6H-silicon carbide; GFN1-xTB (tight binding); bulk modulus B$_{0}$ 204 GPa; vs experiment: bulk modulus 230.2 GPa (6H, pressure derivative fixed at 4, XRD)
HfZr2Ni3 [Amm2]; PET-OMat-S (machine-learned potential); bulk modulus B$_{0}$ 141 GPa
2H-aluminum nitride; r²SCAN; bulk modulus B$_{0}$ 212 GPa; vs experiment: bulk modulus 200 GPa
Sr$_{2}$CaO$_{3}$ [P-3m1]; revPBE+D3; bulk modulus B$_{0}$ 91 GPa
HfSi5N8 [I-4]; PET-MAD-S 1.6 (machine-learned potential); bulk modulus B$_{0}$ 240 GPa
Ga4Te3Se [P-3m1], P-3m1 order with 17% unlike pairs; PBE+D3(BJ); bulk modulus B$_{0}$ 27 GPa
delafossite copper indium oxide; MACE-MPA-0+D3(BJ) (machine-learned potential); bulk modulus B$_{0}$ 114 GPa
Ge$_{4}$SSe$_{3}$ [P4/mmm]; GGA-PBEsol; bulk modulus B$_{0}$ 68 GPa